Computed values

At the PW6B95-D3(BJ)//ωB97X-D3(BJ) level, the vapor-phase ligand metathesis of ReF6 with Al(CH3)3 giving Re(CH3)F5 and Al(CH3)2F (remark: not checked against measurements; strong spin-orbit coupling is left out) shows an enthalpy of reaction at 298 K of -109.3 kJ/mol.
At the r²SCAN level, O-vacancy defect in a-InGaZnO4 cooled at 270 K ps⁻¹ (mean over O sites bonded to 4 In) (remark: a learned potential made the glass; not checked against measurements) shows a site energy relative to the O-site mean in charge state +2 of -0.54 eV.
According to transition-state theory on ωB97M-V//r2SCAN+rVV10, tricarbonyl(trimethylenemethane)ruthenium adsorbed on a full inhibitor layer of pivalic acid (bound by tBuCOOH + NH2* → C5H9O2* + NH3; 3.4 per nm²), less one molecule per cell, on amorphous Si3N4 with 4.3 NH2 and 4.3 NH per 100 Å² of surface (1.16 nm² cell, gas at 10 Pa) (remark: not checked against measurements; one patch of a glass that a learned potential made; the slab has a lower form; with estimated vibrations) has a base-10 logarithm of the equilibrium fractional coverage of the intact adsorbate at 250 °C, without reactions of -6.6.
At the vdW-DF2 level, HfCp(NMe2)3 adsorbed on Ir(111), with a quarter layer of O in fcc hollows (2×2) (coverage 0.98 per nm², intact) (remark: not checked against measurements) shows a ΔE_ads (negative means binding) of -1.26 eV.
At the r2SCAN-D4//ωB97X-D3(BJ) level, ion-pair production in the gas phase (e + HfHCl2 → HfCl2⁺ + H⁻ + e) (remark: not checked against measurements) shows a 0 K thermochemical threshold energy of 9.82 eV.
According to r2SCAN+rVV10, the reaction O-H* + TaCl5 → O-TaCl4* + HCl (first ligand exchange) on hydroxylated monoclinic HfO2(-111), with 2.3 terminal OH and 2.3 bridging OH per nm² (1.31 nm² cell) (remark: other bonds change too) has a zero-point energy correction to the adsorption energy before reaction of 0.03 eV and a change in zero-point energy from the separated reactants to the separated products of -0.11 eV.
According to DD-PBE0 on HSE06 geometries, a vacancy of Si next to interstitial H in 3C-SiC [F-43m] (3C polytype, charge 0, spin 3/2, about C3v symmetry, nucleus: Si with 4 C at 1.85 to 1.90 Å, 1.85 Å from the atom with the most spin, mean of 3 alike) (remark: a state with opposed spins is lower; not HSE06's ground state) has a spin density integrated over the atom's Voronoi cell of 0.011 electrons.
At the ωB97X-D3(BJ) level, gaseous CuCl(SMe2) (name: chloro(dimethyl sulfide)copper) shows a R_Cu–Cl of 2.097 angstrom, a R_Cu–S of 2.179 angstrom and a θ(Cl–Cu–S) of 178 °.
At the PBEsol on r2SCAN+rVV10 geometries level, a rutile TiO2/ZrO2 (001) superlattice (1 and 1 cation planes in turn, stress-free, space group Cmc21, the ideal rutile cell's axes a ≤ b) (remark: this method missed its lab check) shows a high-frequency dielectric constant along a of 5.78, a b-axis optical permittivity of 5.78 and a high-frequency dielectric constant along c of 6.11.
At the ωB97X-D3(BJ) level, gaseous SiCl2(NMe2)2⁺ (doublet, cation of: dichlorobis(dimethylamino)silane) shows a Hirshfeld charge of the silicon atom of 0.45 e, a Hirshfeld charge per Cl atom of -0.01 e, a Hirshfeld partial charge on each N(CH3)2 ligand of 0.29 e, a spin population (Hirshfeld) of the silicon atom of 0.01, an integrated spin density on each Cl atom (Hirshfeld partitioning) of 0.00 and a Hirshfeld spin population per dimethylamido ligand of 0.50.
At the LAK on r2SCAN geometries level, an O atom (bonded to 4 Zn; 3.24 Å from the defect) at interstitial H (charge -1; as H on metal; nearest metals Zn at 1.6 Å, Zn at 1.7 Å, Zn at 3.2 Å, Zn at 3.2 Å and Zn at 3.2 Å) in a-GaZnO (Ga:Zn = 1:5) (remark: such values missed their lab check; a learned potential made the glass; usually not the lowest form at this charge) shows a ¹⁷O quadrupolar coupling constant C_Q of -2.71 MHz.
At the PBEsol level, sphalerite-structure ZnO:Be (16.7 at.% of cations) (stress-free, one quasi-random Zn40Be8O48 cell) (remark: not checked against measurements) shows a ΔE relative to wurtzite of 9.9 meV per formula unit.